First-principles data

melt-quenched amorphous ITZO (In:Zn:Sn = 61:30:9) | r2SCAN+rVV10 (remark: a learned potential made the glass) | harmonic heat capacity (500 K): 0.445 J/(g K) | harmonic heat capacity (600 K): 0.457 J/(g K)
melt-quenched amorphous Ge–Sb–Te–S (15 at.% Ge, 17 at.% Sb, 47 at.% Te and 21 at.% S) | r2SCAN+rVV10 (remark: a learned potential made the glass) | harmonic heat capacity (100 K): 0.187 J/(g K) | harmonic heat capacity (150 K): 0.215 J/(g K) | harmonic heat capacity (200 K): 0.229 J/(g K) | harmonic heat capacity (250 K): 0.237 J/(g K) | harmonic heat capacity (300 K): 0.242 J/(g K) | harmonic heat capacity (400 K): 0.247 J/(g K)
amorphous As38Si29Se33 | r2SCAN+rVV10 (remark: a learned potential made the glass) | harmonic heat capacity (100 K): 0.223 J/(g K) | harmonic heat capacity (150 K): 0.284 J/(g K) | harmonic heat capacity (200 K): 0.321 J/(g K) | harmonic heat capacity (250 K): 0.343 J/(g K) | harmonic heat capacity (300 K): 0.358 J/(g K) | harmonic heat capacity (400 K): 0.374 J/(g K)
amorphous Hf51Al49 oxynitride with 14% N | r2SCAN+rVV10 (remark: a learned potential made the glass) | harmonic heat capacity (500 K): 0.438 J/(g K) | harmonic heat capacity (600 K): 0.456 J/(g K)
a-Fe–Si–B (80 at.% Fe, 6 at.% Si and 14 at.% B) | r²SCAN (remark: a learned potential made the glass) | harmonic heat capacity (500 K): 0.494 J/(g K) | harmonic heat capacity (600 K): 0.502 J/(g K)
melt-quenched amorphous Zn-doped In2O3 (20 cation % Zn) | r2SCAN+rVV10 (remark: a learned potential made the glass) | harmonic heat capacity (100 K): 0.173 J/(g K) | harmonic heat capacity (150 K): 0.250 J/(g K) | harmonic heat capacity (200 K): 0.307 J/(g K) | harmonic heat capacity (250 K): 0.348 J/(g K) | harmonic heat capacity (300 K): 0.377 J/(g K) | harmonic heat capacity (400 K): 0.412 J/(g K)
amorphous Si68La26B6 oxynitride with 45% N | r2SCAN+rVV10 (remark: a learned potential made the glass) | harmonic heat capacity (500 K): 0.640 J/(g K) | harmonic heat capacity (600 K): 0.678 J/(g K)
melt-quenched amorphous Ga–Ge–Se (11 at.% Ga, 31 at.% Ge and 58 at.% Se) | r2SCAN+rVV10 (remark: a learned potential made the glass) | harmonic heat capacity (100 K): 0.226 J/(g K) | harmonic heat capacity (150 K): 0.271 J/(g K) | harmonic heat capacity (200 K): 0.293 J/(g K) | harmonic heat capacity (250 K): 0.305 J/(g K) | harmonic heat capacity (300 K): 0.311 J/(g K) | harmonic heat capacity (400 K): 0.319 J/(g K)
a-Co–Hf–Al (70 at.% Co, 18 at.% Hf and 12 at.% Al) | r²SCAN (remark: a learned potential made the glass) | harmonic heat capacity (100 K): 0.189 J/(g K) | harmonic heat capacity (150 K): 0.247 J/(g K) | harmonic heat capacity (200 K): 0.276 J/(g K) | harmonic heat capacity (250 K): 0.292 J/(g K) | harmonic heat capacity (300 K): 0.301 J/(g K) | harmonic heat capacity (400 K): 0.312 J/(g K)
melt-quenched amorphous SiAlSrON (19.3 at.% Si, 13.5 at.% Al, 5.8 at.% Sr, 54.6 at.% O and 6.7 at.% N) | r2SCAN+rVV10 (remark: a learned potential made the glass) | harmonic heat capacity (500 K): 0.848 J/(g K) | harmonic heat capacity (600 K): 0.898 J/(g K)
melt-quenched amorphous P–Se (13 at.% P and 87 at.% Se) | r2SCAN+rVV10 (remark: a learned potential made the glass) | harmonic heat capacity (500 K): 0.335 J/(g K) | harmonic heat capacity (600 K): 0.337 J/(g K)
amorphous Hf88Y12 oxide | r2SCAN+rVV10 (remark: a learned potential made the glass) | harmonic heat capacity (100 K): 0.120 J/(g K) | harmonic heat capacity (150 K): 0.177 J/(g K) | harmonic heat capacity (200 K): 0.223 J/(g K) | harmonic heat capacity (250 K): 0.257 J/(g K) | harmonic heat capacity (300 K): 0.281 J/(g K) | harmonic heat capacity (400 K): 0.313 J/(g K)
melt-quenched amorphous aluminum hafnium oxide (Hf/(Al+Hf) = 0.5) | r2SCAN+rVV10 (remark: a learned potential made the glass) | harmonic heat capacity (100 K): 0.133 J/(g K) | harmonic heat capacity (150 K): 0.211 J/(g K) | harmonic heat capacity (200 K): 0.277 J/(g K) | harmonic heat capacity (250 K): 0.329 J/(g K) | harmonic heat capacity (300 K): 0.369 J/(g K) | harmonic heat capacity (400 K): 0.422 J/(g K)
melt-quenched amorphous AlSiBON (14.9 at.% Al, 13.3 at.% Si, 12.1 at.% B, 45.4 at.% O and 14.3 at.% N) | r2SCAN+rVV10 (remark: a learned potential made the glass) | harmonic heat capacity (100 K): 0.240 J/(g K) | harmonic heat capacity (150 K): 0.404 J/(g K) | harmonic heat capacity (200 K): 0.550 J/(g K) | harmonic heat capacity (250 K): 0.675 J/(g K) | harmonic heat capacity (300 K): 0.781 J/(g K) | harmonic heat capacity (400 K): 0.940 J/(g K)
amorphous H31B27C23N19 at 2.721 g/cm³ | r2SCAN+rVV10 (remark: a learned potential made the glass; the glass is under strong stress) | harmonic heat capacity (500 K): 1.53 J/(g K) | harmonic heat capacity (600 K): 1.76 J/(g K)
melt-quenched amorphous Ag–Ge–Sb–Te (10 at.% Ag, 23 at.% Ge, 11 at.% Sb and 56 at.% Te) | r2SCAN+rVV10 (remark: a learned potential made the glass) | harmonic heat capacity (500 K): 0.220 J/(g K) | harmonic heat capacity (600 K): 0.221 J/(g K)
amorphous In84Sn6Ga5Zn5 oxide | r2SCAN+rVV10 (remark: a learned potential made the glass) | harmonic heat capacity (500 K): 0.424 J/(g K) | harmonic heat capacity (600 K): 0.435 J/(g K)
melt-quenched amorphous boron aluminum silicon oxide (Al/(B+Al+Si) = 0.29, Si/(B+Al+Si) = 0.2) | r2SCAN+rVV10 (remark: a learned potential made the glass) | harmonic heat capacity (100 K): 0.299 J/(g K) | harmonic heat capacity (150 K): 0.457 J/(g K) | harmonic heat capacity (200 K): 0.597 J/(g K) | harmonic heat capacity (250 K): 0.717 J/(g K) | harmonic heat capacity (300 K): 0.820 J/(g K) | harmonic heat capacity (400 K): 0.981 J/(g K)
melt-quenched amorphous SiN (atomic ratio Si:N = 81:19, density 2.513 g/cm³) | r2SCAN+rVV10 (remark: a learned potential made the glass) | harmonic heat capacity (500 K): 0.863 J/(g K) | harmonic heat capacity (600 K): 0.895 J/(g K)
melt-quenched amorphous SiBaON (35.1 at.% Si, 8.2 at.% Ba, 13 at.% O and 43.6 at.% N) | r2SCAN+rVV10 (remark: a learned potential made the glass) | harmonic heat capacity (100 K): 0.176 J/(g K) | harmonic heat capacity (150 K): 0.278 J/(g K) | harmonic heat capacity (200 K): 0.370 J/(g K) | harmonic heat capacity (250 K): 0.448 J/(g K) | harmonic heat capacity (300 K): 0.514 J/(g K) | harmonic heat capacity (400 K): 0.613 J/(g K)
melt-quenched amorphous Ge–Si–P–Se (16 at.% Ge, 11 at.% Si, 6 at.% P and 67 at.% Se) | r2SCAN+rVV10 (remark: a learned potential made the glass) | harmonic heat capacity (100 K): 0.221 J/(g K) | harmonic heat capacity (150 K): 0.272 J/(g K) | harmonic heat capacity (200 K): 0.301 J/(g K) | harmonic heat capacity (250 K): 0.318 J/(g K) | harmonic heat capacity (300 K): 0.329 J/(g K) | harmonic heat capacity (400 K): 0.341 J/(g K)
melt-quenched amorphous Si-Ge-O (cation ratio Si:Ge = 89:11) | r2SCAN+rVV10 (remark: a learned potential made the glass) | harmonic heat capacity (500 K): 0.905 J/(g K) | harmonic heat capacity (600 K): 0.965 J/(g K)
melt-quenched amorphous silicon aluminum barium oxide (Al/(Si+Al+Ba) = 0.26, Ba/(Si+Al+Ba) = 0.25) | r2SCAN+rVV10 (remark: a learned potential made the glass) | harmonic heat capacity (500 K): 0.665 J/(g K) | harmonic heat capacity (600 K): 0.701 J/(g K)
melt-quenched amorphous ZTO (Sn:Zn = 68:32) | r2SCAN+rVV10 (remark: a learned potential made the glass) | harmonic heat capacity (500 K): 0.467 J/(g K) | harmonic heat capacity (600 K): 0.482 J/(g K)
melt-quenched amorphous B0.197C0.803:H (24 at.% H, density 2.814 g/cm³) | r2SCAN+rVV10 (remark: a learned potential made the glass; the glass is under strong stress) | harmonic heat capacity (500 K): 1.43 J/(g K) | harmonic heat capacity (600 K): 1.66 J/(g K)
amorphous Hf92Al8 oxynitride with 27% N | r2SCAN+rVV10 (remark: a learned potential made the glass) | harmonic heat capacity (500 K): 0.313 J/(g K) | harmonic heat capacity (600 K): 0.324 J/(g K)
melt-quenched amorphous Ge–As–Te–Se (24 at.% Ge, 7 at.% As, 29 at.% Te and 40 at.% Se) | r2SCAN+rVV10 (remark: a learned potential made the glass) | harmonic heat capacity (100 K): 0.197 J/(g K) | harmonic heat capacity (150 K): 0.231 J/(g K) | harmonic heat capacity (200 K): 0.247 J/(g K) | harmonic heat capacity (250 K): 0.256 J/(g K) | harmonic heat capacity (300 K): 0.261 J/(g K) | harmonic heat capacity (400 K): 0.266 J/(g K)
melt-quenched amorphous silicon aluminum boron oxide (Al/(Si+Al+B) = 0.29, B/(Si+Al+B) = 0.21) | r2SCAN+rVV10 (remark: a learned potential made the glass) | harmonic heat capacity (100 K): 0.276 J/(g K) | harmonic heat capacity (150 K): 0.433 J/(g K) | harmonic heat capacity (200 K): 0.567 J/(g K) | harmonic heat capacity (250 K): 0.680 J/(g K) | harmonic heat capacity (300 K): 0.775 J/(g K) | harmonic heat capacity (400 K): 0.921 J/(g K)
amorphous Fe67B17P16 | r²SCAN (remark: a learned potential made the glass) | harmonic heat capacity (500 K): 0.530 J/(g K) | harmonic heat capacity (600 K): 0.539 J/(g K)
melt-quenched amorphous silicon phosphorus calcium oxide (P/(Si+P+Ca) = 0.16, Ca/(Si+P+Ca) = 0.14) | r2SCAN+rVV10 (remark: a learned potential made the glass; the cells have voids) | harmonic heat capacity (100 K): 0.275 J/(g K) | harmonic heat capacity (150 K): 0.423 J/(g K) | harmonic heat capacity (200 K): 0.546 J/(g K) | harmonic heat capacity (250 K): 0.647 J/(g K) | harmonic heat capacity (300 K): 0.731 J/(g K) | harmonic heat capacity (400 K): 0.859 J/(g K)
amorphous Sb50Ga12Te38 | r2SCAN+rVV10 (remark: a learned potential made the glass) | harmonic heat capacity (500 K): 0.210 J/(g K) | harmonic heat capacity (600 K): 0.210 J/(g K)
melt-quenched amorphous B0.857C0.143:H (9 at.% H, density 2.095 g/cm³) | r2SCAN+rVV10 (remark: a learned potential made the glass) | harmonic heat capacity (500 K): 1.75 J/(g K) | harmonic heat capacity (600 K): 1.91 J/(g K)